DFT results

Calculations on Ti6IrPd in Pm-3, no. 200 with DFT (r2SCAN) yield a density of states at the Fermi energy including spin-orbit interaction of 0.75 per eV per atom.
Calculations on Sc4Ni2IrCu in R-3m, no. 166 with DFT (r2SCAN) yield a density of states at the Fermi energy including spin-orbit interaction of 0.57 per eV per atom and an E_coh (SOC) of 5.03 eV per atom.
With DFT (r2SCAN), we obtain for Sr2Au2Sn in Immm, no. 71 a density of states at the Fermi energy including spin-orbit interaction of 0.26 per eV per atom.
Calculations on AuIn in Pnma, no. 62 with DFT (r2SCAN) yield a density of states at the Fermi energy including spin-orbit interaction of 0.28 per eV per atom.
With DFT (r2SCAN), we obtain for CaSc5Pt6 in Cmmm a density of states at the Fermi energy including spin-orbit interaction of 0.52 per eV per atom and an E_coh (SOC) of 5.63 eV per atom.
With DFT (r2SCAN), we obtain for RuIr2 in P-3m1 a density of states at the Fermi energy including spin-orbit interaction of 0.90 per eV per atom and an E_coh (SOC) of 6.32 eV per atom.
Calculations on Hf4CN3 in R-3m, no. 166 with DFT (r2SCAN) yield a density of states at the Fermi energy including spin-orbit interaction of 0.26 per eV per atom and an E_coh (SOC) of 7.47 eV per atom.
With DFT (r2SCAN), we obtain for ScTa4Ru5 in P4/mmm a density of states at the Fermi energy including spin-orbit interaction of 0.75 per eV per atom and an E_coh (SOC) of 6.94 eV per atom.
Calculations on Ti8WSn2 in Immm, no. 71 with DFT (r2SCAN) yield a density of states at the Fermi energy including spin-orbit interaction of 0.74 per eV per atom.
With DFT (r2SCAN), we obtain for Ca2Pt3ZnGe4 in P-4m2 a density of states at the Fermi energy including spin-orbit interaction of 0.39 per eV per atom.
Calculations on CaAuZn2 in Cmcm, no. 63 with DFT (r2SCAN) yield a density of states at the Fermi energy including spin-orbit interaction of 0.47 per eV per atom.
Calculations on Pt3Sn4 in C2/m with DFT (r2SCAN) yield a density of states at the Fermi energy including spin-orbit interaction of 0.31 per eV per atom.